Calculated properties

[r2SCAN molecular dynamics] α-quartz SiO2(0001) with 9.7 geminal silanols per nm² after 9.7 OH per nm² were exchanged for Cl, one impact of a neutral 25 eV Ar atom, incident along the normal, on a line that passes 1.93 Å from Cl 0.7 Å above the top and 0.54 Å from O 1.4 Å below the top, slab at 0 K, depths below the host's highest atom, negative above it (remark: one trajectory, not a mean): distance from the projectile to its nearest atom (at 1.2 fs) = 3.67 Å, distance from the projectile to its nearest atom (at 7.1 fs) = 3.14 Å, distance from the projectile to its nearest atom (at 13 fs) = 2.67 Å, distance from the projectile to its nearest atom (at 19 fs) = 2.31 Å, distance from the projectile to its nearest atom (at 25.1 fs) = 2.16 Å, distance from the projectile to its nearest atom (at 31.4 fs) = 2.13 Å